[HSE06] Ag4CuIn (space group P3m1, No. 156), neutral vacancy on the indium sublattice, 24-atom cell, chemical potentials of the pure elements (remark: doubtful: it includes the strain energy of another functional's geometry): E_form = -0.40 eV
[HSE06] W3MoSSe7 (space group Pm, No. 6), neutral vacancy on the selenium sublattice (site 4 of 7), 24-atom cell, chemical potentials of the pure elements (remark: doubtful: it includes the strain energy of another functional's geometry): E_form = 3.28 eV
[r²SCAN+SOC] CaScCu2Ge2 (space group P-3m1, No. 164), neutral copper-on-scandium antisite, 24-atom cell, chemical potentials of the pure elements (remark: doubtful: it includes the strain energy of another functional's geometry): E_form = 2.93 eV
[PBEsol] Sr2RuGa (space group R3m, No. 160), neutral vacancy on the strontium sublattice (site 1 of 2), 28-atom cell, chemical potentials of the pure elements: E_form = 2.22 eV
[r2SCAN] VNi14Ga (space group P4/mmm, No. 123), neutral vacancy on the nickel sublattice (site 3 of 5), 32-atom cell, chemical potentials of the pure elements (remark: doubtful): E_form = 1.79 eV
[PBEsol] La3Rh2In3 (space group P31m), neutral In-on-Rh antisite, 24-atom cell, from the pure elements: E_form = 0.71 eV
[PBEsol] Sr2Cu4InGe3 (space group P-4m2), neutral Cu vacancy (site 1 of 3), 30-atom cell, from the pure elements (remark: doubtful): E_form = 0.98 eV
[r2SCAN] ScInGaN3 (space group Cm, No. 8), neutral gallium self-interstitial, 36-atom cell, chemical potentials of the pure elements: E_form = 4.65 eV